Computed values

Formula	System	Theory	Remark	Result
gaseous SrI2	name: strontium diiodide	binary-encounter-Bethe (BEB) theory on G0W0 levels//ωB97X-D3(BJ)	this method missed its lab check	peak total electron-impact ionization cross section 16.4 Å²
gaseous PH2F	name: fluorophosphine	binary-encounter-Bethe (BEB) theory on Hartree-Fock orbitals with an ωB97M-V threshold	this method missed its lab check	peak total electron-impact ionization cross section 4.77 Å²
gaseous InBrI	name: bromoiodoindium	binary-encounter-Bethe (BEB) theory on G0W0 levels//ωB97X-D3(BJ)	this method missed its lab check	peak total electron-impact ionization cross section 14.3 Å²
gaseous AlH2	name: aluminium dihydride	binary-encounter-Bethe (BEB) theory on G0W0 levels//ωB97X-D3(BJ)	this method missed its lab check	peak total electron-impact ionization cross section 4.88 Å²
gaseous Fe(dmbd)(CO)3	name: tricarbonyl(2,3-dimethylbutadiene)iron	binary-encounter-Bethe (BEB) theory on Hartree-Fock orbitals with an ωB97M-V threshold	not checked against measurements; its ionization threshold is unsure	peak total electron-impact ionization cross section 24.0 Å²; electron energy at the peak of the ionization cross section 89 eV
gaseous GeMe(vinyl)	name: methyl(vinyl)germanium	binary-encounter-Bethe (BEB) theory on Hartree-Fock orbitals with an ωB97M-V threshold	this method missed its lab check	peak total electron-impact ionization cross section 11.8 Å²
gaseous CHBr2	name: dibromomethyl radical	binary-encounter-Bethe (BEB) theory on Hartree-Fock orbitals with an ωB97M-V threshold	this method missed its lab check	peak total electron-impact ionization cross section 10.0 Å²
gaseous AlH2(iPr)	name: dihydrido(isopropyl)aluminium	binary-encounter-Bethe (BEB) theory on Hartree-Fock orbitals with an ωB97M-V threshold	this method missed its lab check	peak total electron-impact ionization cross section 12.3 Å²
gaseous SiF3(NMe2)	name: (dimethylamino)trifluorosilane	binary-encounter-Bethe (BEB) theory on Hartree-Fock orbitals with an ωB97M-V threshold	this method missed its lab check	peak total electron-impact ionization cross section 11.8 Å²
gaseous GeMe3(CF3)	name: trimethyl(trifluoromethyl)germane	binary-encounter-Bethe (BEB) theory on G0W0 levels//ωB97X-D3(BJ)	this method missed its lab check	peak total electron-impact ionization cross section 17.2 Å²
gaseous SiClBrI2	name: bromochlorodiiodosilane	binary-encounter-Bethe (BEB) theory on G0W0 levels//ωB97X-D3(BJ)	this method missed its lab check	peak total electron-impact ionization cross section 21.2 Å²
gaseous InMe2(CH2Ph)	name: (benzyl)dimethylindium	binary-encounter-Bethe (BEB) theory on Hartree-Fock orbitals with an ωB97M-V threshold	this method missed its lab check	peak total electron-impact ionization cross section 25.4 Å²
gaseous Sb(CF3)2	name: bis(trifluoromethyl)antimony	binary-encounter-Bethe (BEB) theory on G0W0 levels//ωB97X-D3(BJ)	this method missed its lab check	peak total electron-impact ionization cross section 13.8 Å²
gaseous CH2FCH2	name: 2-fluoroethyl radical	binary-encounter-Bethe (BEB) theory on G0W0 levels//ωB97X-D3(BJ)	this method missed its lab check	peak total electron-impact ionization cross section 6.46 Å²
gaseous In(OMe)3	name: trimethoxoindium	binary-encounter-Bethe (BEB) theory on G0W0 levels//ωB97X-D3(BJ)	this method missed its lab check	peak total electron-impact ionization cross section 18.9 Å²
gaseous Ga(CH2SiMe3)Cl2	name: dichloro(trimethylsilylmethyl)gallium	binary-encounter-Bethe (BEB) theory on Hartree-Fock orbitals with an ωB97M-V threshold	this method missed its lab check	peak total electron-impact ionization cross section 22.6 Å²
gaseous GeH2Br2	name: dibromogermane	binary-encounter-Bethe (BEB) theory on Hartree-Fock orbitals with an ωB97M-V threshold	this method missed its lab check	peak total electron-impact ionization cross section 11.8 Å²
gaseous Ga(iPr)2	name: diisopropylgallium	binary-encounter-Bethe (BEB) theory on G0W0 levels//ωB97X-D3(BJ)	this method missed its lab check	peak total electron-impact ionization cross section 21.9 Å²
gaseous ZrHF3	name: trifluorohydridozirconium	binary-encounter-Bethe (BEB) theory on G0W0 levels//ωB97X-D3(BJ)	not checked against measurements	peak total electron-impact ionization cross section 7.85 Å²; electron energy at the peak of the ionization cross section 103 eV
gaseous InH2Cl	name: chlorodihydridoindium	binary-encounter-Bethe (BEB) theory on Hartree-Fock orbitals with an ωB97M-V threshold	this method missed its lab check	peak total electron-impact ionization cross section 8.01 Å²
gaseous SiHFI	name: fluoroiodosilyl radical	binary-encounter-Bethe (BEB) theory on Hartree-Fock orbitals with an ωB97M-V threshold	this method missed its lab check	peak total electron-impact ionization cross section 9.12 Å²
gaseous Ti(OMe)3(SMe)	name: (methanethiolato)trimethoxotitanium	binary-encounter-Bethe (BEB) theory on G0W0 levels//ωB97X-D3(BJ)	not checked against measurements	peak total electron-impact ionization cross section 26.0 Å²; electron energy at the peak of the ionization cross section 76 eV
gaseous ZnMe2(NHMe2)	name: (dimethylamine)dimethylzinc	binary-encounter-Bethe (BEB) theory on G0W0 levels//ωB97X-D3(BJ)	this method missed its lab check	peak total electron-impact ionization cross section 18.4 Å²
gaseous YEt2(OH)	name: diethyl(hydroxo)yttrium	binary-encounter-Bethe (BEB) theory on G0W0 levels//ωB97X-D3(BJ)	not checked against measurements	peak total electron-impact ionization cross section 20.2 Å²; electron energy at the peak of the ionization cross section 71 eV